Calculated properties

Formula; Space group; System; Theory; Remark; Result; experiment
CoTe (cobalt monotelluride); P4/nmm; substitutional Au on the Co site (AuCo), 1/16 substitution; r2SCAN+rVV10; -; "lattice constant a 3.727 Å; lattice constant c 6.080 Å; mean distance from the doped site to its 8 nearest neighbours 2.665 Å; change in volume per atom 1.489 %"; -
UAsS; P4/nmm; -; PBEsol; -; "lattice constant a 3.800 Å; lattice constant c 7.932 Å"; a = 3.884, c = 8.176 Å (ZrSiS type)
Ga5Al2P7; Cm; -; r2SCAN; -; "lattice constant a 16.83 Å; lattice constant b 3.862 Å; lattice constant c 9.455 Å"; -
CuAuSn; I4/mmm; substitutional Ga on the Au site (GaAu), 1/10 substitution; r2SCAN; -; "lattice constant a 4.142 Å; lattice constant c 12.67 Å; mean distance from the doped site to its 9 nearest neighbours 2.771 Å; change in volume per atom 0.139 %"; -
ZnIn2SnO6; R3; substitutional Bi on the Sn site (BiSn), 1/7 substitution; r2SCAN; -; "lattice constant a 5.418 Å; lattice constant c 14.37 Å; mean distance from the doped site to its 6 nearest neighbours 2.220 Å; change in volume per atom 1.007 %"; -
MgPb2Se3; P-3m1; -; r2SCAN; -; "lattice constant a 4.184 Å; lattice constant c 20.93 Å"; -
Ti3SiO8; P2/m; Bi substituting for Si, 1 in 4; r2SCAN; -; "lattice constant a 4.565 Å; lattice constant b 2.935 Å; lattice constant c 9.115 Å; mean distance from the doped site to its 6 nearest neighbours 2.170 Å; change in volume per atom 4.404 %"; -
La3AuZn2; -; film with its surfaces parallel to the (110) planes, approximately 8 Å thick; PBEsol; -; "lattice constant a 5.262 Å; lattice constant b 10.97 Å; mean distance to the nearest neighbour 3.106 Å; height between the outermost atoms 5.183 Å"; -
Pd12CuSn3; P4/mmm; substitutional Ge on the Sn site (GeSn) (site 1 of 2), 1/6 substitution; r2SCAN; -; "lattice constant a 3.930 Å; lattice constant c 16.07 Å; mean distance from the doped site to its 12 nearest neighbours 2.801 Å; change in volume per atom -0.360 %"; -
MgSm2IrO6; P21/c; -; PBEsol; doubtful; "lattice constant a 5.406 Å; lattice constant b 5.602 Å; lattice constant c 9.398 Å; density 8.729 g/cm³; mean distance to the nearest neighbour 2.057 Å; β of the conventional cell 124.9 °"; -
Pb7SSe2Te4; P1; -; PBEsol; -; "lattice constant a 4.437 Å; lattice constant b 9.914 Å; lattice constant c 10.81 Å"; -
CaRh2Al2; P4/nmm; -; r2SCAN; -; "lattice constant a 4.280 Å; lattice constant c 9.828 Å; density 5.532 g/cm³; mean distance to the nearest neighbour 2.601 Å; shortest distance between two atoms 2.440 Å"; -
HfS2; C2/m; -; r2SCAN+D3(BJ); -; "lattice constant a 6.287 Å; lattice constant b 3.634 Å; lattice constant c 12.06 Å; density 5.940 g/cm³; mean distance to the nearest neighbour 2.540 Å; mean distance from S to its 3 nearest neighbours 2.541 Å"; HfS2 (hexagonal, P-3m1): density = 6.03 g/cm³ (theoretical density)
Zr6MoAg; C2/m; -; r2SCAN; -; "lattice constant a 6.666 Å; lattice constant b 6.668 Å; lattice constant c 8.315 Å"; -
SiN2; Pa-3; Be substituting for N, 1 in 32; r2SCAN; -; "lattice constant a 4.471 Å; mean distance from the doped site to its nearest neighbour 1.479 Å; change in volume per atom 2.117 %"; -
rhombohedral indium(II) selenide; -; substitutional Cu on the Se site (CuSe) (site 1 of 2), 1/14 substitution; r2SCAN+rVV10; -; "lattice constant a 3.999 Å; lattice constant c 24.38 Å; mean distance from the doped site to its 3 nearest neighbours 2.719 Å; change in volume per atom -4.754 %"; -
Rh3Cu5; R-3m; -; r2SCAN; -; "lattice constant a 5.235 Å; lattice constant c 12.65 Å"; -
cubic tricopper nitride; -; substitutional Ir on the Cu site (IrCu), 1/24 substitution; r2SCAN; -; "lattice constant a 3.799 Å; mean distance from the doped site to its 2 nearest neighbours 1.978 Å; change in volume per atom 0.792 %"; -
Ti2RuRhCo2Al2; P-4m2; -; PBEsol; -; "lattice constant a 4.166 Å; lattice constant c 5.921 Å; density 7.619 g/cm³; mean distance to the nearest neighbour 2.551 Å; mean distance from Ti to its 8 nearest neighbours 2.555 Å"; -
Cs2LiSb; Cmcm; -; HSE06; -; "lattice constant a 11.72 Å; lattice constant b 8.854 Å; lattice constant c 6.785 Å; density 3.722 g/cm³; mean distance to the nearest neighbour 3.296 Å; shortest distance between two atoms 2.686 Å"; -
YbCuAl2; C2/m; substitutional Hf on the Yb site (HfYb) (20-fold site), 1/9 substitution; r2SCAN; -; "lattice constant a 9.323 Å; lattice constant b 5.385 Å; lattice constant c 8.906 Å; mean distance from the doped site to its 20 nearest neighbours 3.257 Å; change in volume per atom -1.472 %"; -
InCl3; -; Y substituting for In in a sheet, 1 in 8; r2SCAN; -; "lattice constant a 6.516 Å; height between the outermost atoms 2.983 Å; mean distance from the doped site to its 6 nearest neighbours 2.646 Å; change in area per atom 1.532 %"; -
CoFCl; -; sheet; PBEsol; -; "lattice constant a 3.298 Å; lattice constant b 5.066 Å; height between the outermost atoms 3.120 Å"; -
Nb6Mo5Mn; Immm; -; r2SCAN; -; "lattice constant a 4.521 Å; lattice constant b 6.396 Å; lattice constant c 13.54 Å; density 9.266 g/cm³; mean distance to the nearest neighbour 2.742 Å; shortest distance between two atoms 2.734 Å"; -
Sr6N2OF3; C2/m; -; r2SCAN; -; "lattice constant a 6.479 Å; lattice constant b 11.26 Å; lattice constant c 6.494 Å"; -
Ta3Pd7Au2; I4/mmm; substitutional Ti on the Ta site (TiTa) (next to 12 Pd), 1/6 substitution; r2SCAN; -; "lattice constant a 3.940 Å; lattice constant c 24.02 Å; mean distance from the doped site to its 12 nearest neighbours 2.789 Å; change in volume per atom -0.336 %"; -
GdPd2Si; Pnma; -; PBEsol; -; "lattice constant a 7.321 Å; lattice constant b 6.891 Å; lattice constant c 5.502 Å; density 9.528 g/cm³; mean distance to the nearest neighbour 2.596 Å; shortest distance between two atoms 2.477 Å"; -
theta-MnN; I4/mmm; Zn substituting for Mn, 1 in 16; r2SCAN; -; "lattice constant a 2.976 Å; lattice constant c 4.165 Å; mean distance from the doped site to its 6 nearest neighbours 2.167 Å; change in volume per atom 0.260 %"; -
GeS2 (germanium disulphide); I-42d; substitutional Te on the S site (TeS), 5% Te-doped; HSE06; -; "lattice constant a 5.790 Å; lattice constant c 9.073 Å; mean distance from the doped site to its 2 nearest neighbours 2.544 Å; change in volume per atom 2.696 %"; -
SrHgO2; -; film with its surfaces parallel to the (11-20) planes, approximately 12 Å thick; PBEsol; -; "lattice constant a 6.611 Å; lattice constant b 6.678 Å; mean distance to the nearest neighbour 2.085 Å; height between the outermost atoms 9.399 Å"; -
Cu2ZnSiS3Te; Cm; -; HSE06; -; "lattice constant a 7.749 Å; lattice constant b 7.565 Å; lattice constant c 6.648 Å; density 4.601 g/cm³; mean distance to the nearest neighbour 2.259 Å; β of the conventional cell 124.6 °"; -
Mg7Ga4; P-6m2; -; r2SCAN; -; "lattice constant a 8.861 Å; lattice constant c 3.240 Å"; -